Computed values

r2SCAN+rVV10//rev-vdW-DF2 predicts that Al(CH3)2 adsorbed on Al/Sc-terminated Al3Sc(111) precovered with 2.5 Me-amd per nm² (2.03 nm² cell, Me-amd: N,N'-dimethylacetamidinate) (remark: the same calculation in rev-vdW-DF2 missed its lab check on clean surfaces) has a formation energy referenced to solid Al and gas-phase CH4 and H2 of 0.19 eV. DFT-HSE06 gives a C dangling bond (backed by three Si, a C adatom over a second-layer C) with P in place of the C near the interface of SiO2 on the polar faces of 4H-SiC (0.4 Å into the amorphous SiO2 from interface 1, the Si face, (0001), of 4H-SiC against SiO2) (remark: one site in one model) a total spin magnetisation in charge state -2 of 0.00 μB, a shortest bond distance from the P atom, to a neighbouring Si, charge state -2 of 2.235 angstrom and a Q(P) from IAO analysis, charge state -2 of -0.45 e. PBEsol on rescaled r2SCAN geometries predicts that the complex formed by two interstitial carbon atoms in RuAl [Pm-3m] (CsCl type structure, 108-site supercell, 3.64 Å apart, sharing 1 host neighbour, each C beside 2 Al and 4 Ru) (remark: not checked against measurements) has an E_bind (> 0 attractive, < 0 repulsive) of -0.143 eV. LC-ωPBE-D3(BJ)/SMD//B3LYP-D4 gives the aqueous cleavage of the Si-H bond of Si(SiH3)F2-H (a cluster model of silicon) by HF with H3O⁺ (3 further explicit waters, etchant at 1 mol/L, its parts already together, associative path) (remark: this method missed its lab check; in ωB97M-V/SMD it lies below a neighboring minimum, so is no barrier from that side) a ΔG at 25 °C from the separated reactants to the first transition state (Si–F bond formation with hydrogen transfer) of 38.1 kJ mol⁻¹. PBE0-D3(BJ)//ωB97X-D3(BJ) gives a ligand-exchange intermediate for Rh(CH3)3F3(g) + Al(CH3)3(g) → Rh(CH3)4F2(g) + Al(CH3)2F(g) (doublet, whose only reacting bonds are the old Rh-F and the new Al-F) (remark: not checked against measurements; a species has a lower, rearranged form) a H(298 K) − ΣH(free reactants, 298 K) of -310.2 kJ mol⁻¹. PBEsol ΔSCF on r2SCAN+rVV10 geometries predicts that a C atom (bonded to H and 2 C; C-C 1.38 to 1.48 Å) of intact adsorbed Pt(MeCp)Me3 on clean (100) surface of germanium with p(2×2) ordering of buckled dimers (coverage 0.78 per nm²) (remark: its lab check passed, but had no case like this; partly dissociated, with a bond stretched by over 18%; at best metastable, as a reacted form is lower; less sure, as electrons probably drifted into a level that the hole pulls down) has a BE(C 1s) relative to E_vac of the surface prior to adsorption (single-line experimental calibration) of 289.19 eV. DFT (LDA) gives tetragonal (P42/nmc) HfO2 with Mg on 3.12% of the cation sites, compensating vacancies on 1.56% of the O sites and uncompensated vacancies on 3.12% of the O sites (stress-free, one quasi-random Hf31MgO61 cell) (remark: the same calculation in r2SCAN+rVV10 missed its lab check; the tetragonal cell is distorted, and is tetragonal only on average; the cell is held, and may deform if free; linear only in small fields; functionals disagree widely; the atoms moved further after the cell was relaxed, which leaves some stress) a mean static dielectric constant at fixed strain of 30.3, a minimum principal static dielectric constant (clamped, constant strain) of 20.3, a middle principal static relative permittivity at fixed strain of 29.9 and a largest eigenvalue of the static dielectric tensor at fixed strain of 40.7. DFT-r2SCAN predicts that an O atom (bonded to 4 In at 2.07 to 2.31 Å) in a-In-Ga-O (cation ratio In:Ga = 2:1) (defect-free, quenched sample 5) (remark: such values missed their lab check; a learned potential made the glass) has a ¹⁷O quadrupole coupling constant (C_Q) of 2.54 MHz and a quadrupolar asymmetry parameter ηQ of 0.58. r2SCAN ΔSCF on r2SCAN+rVV10 geometries predicts that a surface Mo atom (bonded to 2 O and 10 Mo, and to N of the adsorbate; 0.9 Å below the adsorbate-free surface's top heavy atom) beside reacted Hf(NEt2)4 (split into C12H30HfN3 (on O) and C4H10N (on Mo)) on O-covered Mo(110) (0.50 ML, threefold sites, 2×1) (coverage 0.55 per nm²) (remark: its lab check passed, but had no case like this; other products may be lower) has an EB(Mo 3d5/2) (EF = 0, calibrated to one experimental line) of 228.32 eV, a ΔBE(Mo 3d5/2) vs. the substrate peak of 0.42 eV, a Mo 3d5/2 initial-state shift vs. the substrate line of 0.49 eV and a final-state (screening) contribution to the Mo 3d5/2 binding energy shift from the substrate line of -0.07 eV. DFT-r2SCAN gives a single interstitial In atom in a-Ti42Si8N50 (relaxed from the largest voids, mean over sites) (remark: a learned potential made the glass) a Bader charge of In at the saddle point of the lowest-barrier hop of 0.75 e, a Bader volume of In at the saddle point of the lowest-barrier hop of 19.5 Å^3, a μ(In) at the saddle point, lowest-barrier hop of 0 μB and a shortest interatomic distance to In at the saddle point of the minimum-barrier jump of 2.20 angstrom. B3LYP-D4/C-PCM with no outer waters gives the [Mn(C2O4)(OH)(H2O)3]⁻ anion in water (octahedral, sextet, ligand bound by 2 carboxyl O; ligand, in any protonation state: oxalate) an internuclear distance between the most positively charged H and the O bonded to it of 0.971 angstrom, a ZPE correction of 282.1 kJ mol⁻¹ and a number of atoms directly bonded to the manganese atom of 6. rev-vdW-DF2 gives the band of the bend of OH bonded to Ga and In (mixed with the bend of OH bonded to two Zn; the 3rd highest in wavenumber of 3 such; one mode per cell) at the reacting site after the step O-H* + AlMe3 → O-AlMe2* + CH4 on amorphous InGaZnO4 with 6.9 OH per nm² (1.2 nm² cell) (remark: not checked against measurements; one small patch, and a learned potential made the glass; the product may have lower forms) an IIR per cell (E ⊥ surface) of 0.1 km/mol. HSE06 on r2SCAN geometries gives an O atom (bonded to 3 In and 1 Zn at 2.08 to 2.35 Å) in a-In-Zn-O (cation ratio In:Zn = 1:3) (defect-free, quenched sample 5) (remark: such values missed their lab check; a learned potential made the glass) a ¹⁷O quadrupole coupling constant (C_Q) of 2.23 MHz. r2SCAN+rVV10 gives Pca2₁ ZrO2 with 12.5% V on cation sites and 6.25% N on anion sites (stress-free, one quasi-random Zr28V4O60N4 cell, uniform polarization reversal with the polar and spacer layers swapping roles) (remark: not checked against measurements; the polar phase is strongly distorted; a more distorted form of the stress-free polar phase is lower) a polarization reversal barrier of 18.9 meV per formula unit, an energy difference between the reversed and initial states at fixed dopant positions of 19.0 meV per formula unit and a spontaneous polarization Ps (half the switched charge along c) of 30.8 μC/cm². r2SCAN ΔSCF on r2SCAN+rVV10 geometries predicts that a Ti atom (bonded to 4 O, and to O of the surface) of intact adsorbed Ti(OMe)4 on hydroxylated α-Al2O3(0001) slab carrying 15.3 bridging OH groups per square nanometer of surface (coverage 0.73 per nm²) (remark: not checked against measurements; less sure, as electrons probably drifted into a level that the hole pulls down; less sure for a transition metal in a compound) has a core-level Ti 2p3/2 binding-energy shift (relative to Ti bonded to 4 O in gaseous Ti(OMe)4) of -0.55 eV and a final-state (screening) part of the Ti 2p3/2 shift (relative to Ti bonded to 4 O in gaseous Ti(OMe)4) of -1.10 eV. r2SCAN+rVV10 gives the band of the bend of OH bonded to Si (mixed with the Si-O stretch of OH bonded to Si; motion of the slab's own bonds; the higher in wavenumber of 2 such; one mode per cell) at the reacting site before the step O-HfCl3* + O → O-HfOCl2* + Cl (earlier: HfCl4 binds at O-H and loses Cl as HCl) on Q³ α-cristobalite SiO2(101) surface (4.9 SiOH nm⁻²) (1.6 nm² cell) (remark: not checked against measurements) an IIR per cell (E ⊥ surface) of 3.9 km/mol. DFT-r2SCAN gives an In atom (bonded to 4 O and 1 H; to 6 O without the defect; 1.99 Å from the defect) at an O vacancy holding two H (charge 0; as two H on metals; the missing O was bonded to 2 In and 1 Ga; nearest metals Ga at 1.8 Å, In at 2.1 Å, In at 2.5 Å, Ga at 3.0 Å and Zn at 3.0 Å) in In-Ga-Zn oxide (amorphous, 2:3:1 metal atomic ratio) (remark: not checked against measurements; a learned potential made the glass; with the core hole its sign may differ) an In 1s binding energy shift in the initial-state approximation, relative to the In mean in the pristine film of 0.14 eV and an In 1s BE shift (initial state only, same atom, defective minus pristine) of 0.32 eV. PBEsol on r2SCAN geometries predicts that vacancy-assisted tungsten migration in AuAl2 [Fm-3m] (on Al's site, paired with a vacancy of Al) (remark: not checked against measurements) has a binding energy of the solute–vacancy pair (positive values mean binding) of 0.88 eV. r2SCAN with HSE06 band edges gives Pb on Hf's site in HfSiO4 [I41/amd] (with the pure elements as reservoirs) (remark: not checked against measurements) an E_form (EF at midgap) of 9.48 eV and a most stable charge state with the Fermi level at midgap of -1 e. r2SCAN+rVV10 gives layered hexagonal (held flat) Zn0.67Mg0.33O with Zr on 4.17% of the cation sites and compensating vacancies on 4.17% of the cation sites (stress-free, one quasi-random Zn28Mg16Zr2O48 cell) a volume per cation of 22.51 Å^3 and an axial ratio of 1.267. HSE06 on r2SCAN geometries gives CdTe:P (F-43m, N_P = 4.5×10²⁰ cm⁻³, 3.12% of Te sites) (periodic array of neutral dopants, at the undoped r2SCAN+rVV10 lattice, no spin-orbit coupling) (remark: this method missed its lab check) a calculated carrier-induced bandgap shift at matched hole density (undoped host, uniform neutralising background) of 0.000 eV, an increase in the optical gap ΔEg,opt (undoped host, equal hole density in jellium) of 0.265 eV, a conductivity effective mass of the undoped host with an equal hole concentration in jellium of 0.591 m₀ and a ħω_p (unscreened, undoped host with jellium background, equal hole density) of 1.03 eV. r2SCAN+rVV10 + transition-state theory with a kT/h prefactor gives a regular Al–O bond near the a-Al2O3/monolayer MoS2 interface (2.1 Å into the amorphous Al2O3 from interface 1, total charge 0, reaction: Al-O + H2 → Al-H + H-O) (remark: one path at one site in one model; may include a change elsewhere in the stack; the end differs between HSE06 and r2SCAN; not checked against measurements) a log10 of the reverse-reaction rate per second with zero-point vibrational energy correction, 125 °C of 7.7 and a log10 of the reverse-reaction rate per second with zero-point vibrational energy correction, 400 °C of 10.1. RPBE//rev-vdW-DF2 predicts that Al(CH3)3 adsorbed on Al-terminated γ-TiAl(110) precovered with 4.4 N(CH3)2 per nm² (1.37 nm² cell) (remark: the same calculation in rev-vdW-DF2 missed its lab check on clean surfaces; an adsorbed state may be short-lived; it may split as it lands) has an adsorption energy E_ads (negative = bound) of 0.18 eV. optB88-vdW//rev-vdW-DF2 gives the reaction Cu(C2H5)* → Cu* + C2H5* on Al/Cu-terminated η2-CuAl(001) (axes b < c < a) (remark: this method puts whole depositions too far uphill) a ΔE_rxn (species adsorbed separately) of -0.05 eV. DD-PBE0 on HSE06 geometries gives Al on Y's site next to a vacancy of O in cubic Y2O3 [Ia-3] (charge -1, spin 1/2, on the Y site with 6 O at a mean 2.28 Å, about C1 symmetry) a total aluminum spin population of 0.11 electrons, a total oxygen spin population of 0.27 electrons and a total yttrium spin population of 0.62 electrons. DFT-r2SCAN gives an O atom (bonded to 2 In and 1 Ga; 3.51 Å from the defect) at interstitial H (charge -1; as a hydroxyl; nearest metals Zn at 2.4 Å, In at 2.6 Å, In at 2.7 Å, In at 3.0 Å and In at 3.3 Å) in In-Ga-Zn oxide (amorphous, 4:1:1 metal atomic ratio) (remark: such values missed their lab check; a learned potential made the glass; metals trap two of the electrons, and in HSE06 such forms are almost never as stable as charge +1; includes a lasting rearrangement of the glass) a ¹⁷O quadrupole coupling constant (C_Q) of 4.84 MHz and a quadrupolar asymmetry parameter ηQ of 0.58. r2SCAN+rVV10 predicts that the etch step COF2(g) → COF (on 1 La and 1 O) + F (on 3 La), with the surface's La-O formed (COF2 breaking its C-F bond) on bare hexagonal La2O3(0001) (1.20 nm² cell) (remark: not checked against measurements; the path starts from an adduct; the saddle covers only a later part of the step) has an activation barrier relative to the adsorbed reactants of 0.06 eV and a relative TS energy (separated reactants = 0) of -1.95 eV. DFT-HSE06 gives a platinum substitutional on gallium in zinc-blende GaSb (remark: a further charge may be stable) a maximum stable charge state, q_max of 0.00 e. ωB97M-V//ωB97X-D3(BJ) predicts that gaseous VCl3(OtBu) (name: (tert-butoxo)trichlorovanadium) (remark: not checked against measurements; far from the other functionals) has an ionization energy without geometry relaxation of 8.94 eV and a vertical electron detachment energy of the anion of 4.00 eV. HSE06 on r2SCAN geometries gives an O atom (bonded to 2 Ga and 1 Zn; 3.86 Å from the defect) at interstitial H (charge -1; as H on metal; nearest metals Zn at 1.7 Å, Zn at 1.8 Å, Zn at 1.9 Å, Zn at 2.6 Å and Zn at 3.3 Å) in a-Ga-Zn-O (cation ratio Ga:Zn = 1:2) (remark: such values missed their lab check; a learned potential made the glass; usually not the lowest form at this charge) a ¹⁷O quadrupole coupling constant (C_Q) of 4.84 MHz. DFT-PBEsol predicts that the A-type step on the (111) surface of Ni [Fm-3m] (unreconstructed, one layer high, from the vicinal (557) surface with terraces 12.0 Å wide, for the Ni atom with 7 neighbours within 2.94 Å) has an outward displacement from the bulk position normal to the vicinal surface of -0.11 angstrom, a mean bond-length relaxation (d − d_bulk)/d_bulk of -1.8 %, an εd − EF (occupied states only) of -1.67 eV and an atomic magnetic moment of 0.73 μB. rev-vdW-DF2 gives an ordered monolayer of the silanetriol C4H12O3Si (O-H* + R-Si(OH)3 → O-Si(OH)2R* + H2O, R = butyl) on (0001) face of 4H-SiC fully covered with OH, one on each surface Si atom (4.88 molecules per nm², 2 per cell) (remark: this kind of calculation missed its lab check; on the hexagonally stacked one of this polytype's two terraces; such changes were mostly too negative; the silanes aren't cross-linked; the uncoated slab has two close forms, which differ in work function) a work function shift relative to the uncoated surface, from the vacuum potential step in the absence of band bending of -0.29 eV.